Calculated properties

At the RPBE//r2SCAN+rVV10 level, the reaction O-SiHCl2* + NH2 → O-SiCl2* + NH3 (hydrogen abstraction by a radical; following O-H* + SiHCl3 → O-SiHCl2* + HCl; the grafted Si is bonded to one O of the surface) on α-cristobalite SiO₂(101) slab with 4.9 single Si–OH groups per square nanometer of surface (1.63 nm² cell) (remark: not checked against measurements; depends by tenths of an eV on whether the radical is hydrogen-bonded; depends on whether the radical takes a hydrogen bond) shows an activation barrier (from the adsorbed state) of 0.07 eV, a transition-state energy (relative to the separated reactants) of 0.07 eV, a reverse barrier (from the adsorbed products) of 0.93 eV and an overall barrier (largest rise from any state to a later one, desorption included) of 0.07 eV.
According to rev-vdW-DF2//r2SCAN+rVV10, the reaction GeH4(g) → GeH3* + H* (dissociative adsorption) at two top atoms that surface each other across a trough (bare Si and bare Si) on otherwise hydrogen-terminated Si(110) surface (1.25 nm² cell) (remark: r2SCAN+rVV10 missed its lab check on barriers; a barrierless path may exist; the saddle may be that of another motion) has an activation barrier (from the adsorbed state) of 0.01 eV, a transition-state energy (relative to the separated reactants) of -0.27 eV, a reverse barrier of 2.20 eV and an overall barrier (largest rise from any state to a later one) of 0.01 eV.